First-principles data

BaPtSi3 in I4mm, (100) surface, 6.6 Å film | GGA-PBE (remark: doubtful: it includes the strain energy of another functional's geometry) | surface energy σ: 0.78 J/m²
hcp Al(10-10) surface in P6$_3$/mmc, 4.9 Å slab | GGA-PBEsol | mean density of states in a window of roughly ±0.4 eV centred on E$_F$: 0.486 states/eV per atom
SiGe$_2$ in C222$_1$ | MACE-MPA-0 (machine-learned potential) | mixing energy relative to Ge and Si in the P43212 structure: 37.49 meV per atom
InAlO$_3$ in R32, Si replacing In (Si$_{\mathrm{In}}$), 1/8 substitution | PET-OMat-S (machine-learned potential) | substitution energy: -1.56 eV
ordered BiBr$_{2.5}$Cl$_{0.5}$, 2D form | r²SCAN (remark: doubtful) | E$_{vac}$ − E$_{CBM}$: 4.18 eV
Ag, neutral Ag self-interstitial (Ag$_{\mathrm{i}}$), 27-atom host supercell | GGA-PBE (remark: doubtful) | mean density of states in a window of roughly ±0.4 eV centred on E$_F$: 0.302 states/eV per atom
ThCo2Si2 in I4/mmm | rVV10 | mean density of states in a window of roughly ±0.2 eV centred on E$_F$: 0.711 states/eV per atom | degree of spin polarisation around E$_F$: 34.80 % | largest on-site spin moment: 0.477 Bohr magnetons
MgAl$_2$ in I4$_1$/amd, Zn replacing Al (Zn$_{\mathrm{Al}}$), 1-in-16 doping, with +1.5% equibiaxial strain parallel to (001) | GGA-PBEsol | lattice parameter a: 5.476 Å | cell parameter along the c axis: 7.467 Å | average of the 6 shortest interatomic distances from the doping site: 2.667 Å | per-atom volume change ΔV/V$_0$: -0.494 %
AgAl(11-20) surface in P-6m2, 7.3 Å slab | PET-OMat-S (machine-learned potential) | surface energy σ: 0.83 J/m²
In$_2$GaN$_2$As in Imm2 | r²SCAN | mean density of states in a window of roughly ±0.2 eV centred on E$_F$: 0.146 states/eV per atom
LaYO$_3$(11-20) surface in P3m1, 7.6 Å slab | GGA-PBE | surface energy σ: 0.99 J/m²
Hf2CN in Pmmn, (010) surface, 9.1 Å film | GGA-PBEsol | E$_{vac}$ − E$_F$: 2.90 eV
C49 TiSi$_2$(001) surface, 3.6 Å slab | r²SCAN (remark: doubtful) | mean density of states in a window of roughly ±0.2 eV centred on E$_F$: 0.614 states/eV per atom
AuPt, (110) film, about 8 Å thick, with Ti for the outermost Au | GGA-PBE | E$_{vac}$ − E$_F$: 4.83 eV
ZrOSe(001) surface in P2$_1$3, 5.8 Å slab | GGA-PBE | E$_{vac}$ − E$_{CBM}$: 3.42 eV
ScGaAl$_2$O$_6$ in R3 | MACE-MPA-0+D3(BJ) (machine-learned potential) | Hill shear modulus: 103.5 GPa | VRH Young's modulus: 266.9 GPa | maximum zone-centre vibrational frequency of the computational cell: 704.5 cm-1 | ΔE$_{mix}$ vs. R-3 GaAlO$_3$ and R-3 ScAlO$_3$: 6.411 meV per atom | ν (Hill average): 0.289 | longitudinal sound velocity v$_l$ (polycrystalline): 8.733 km s⁻¹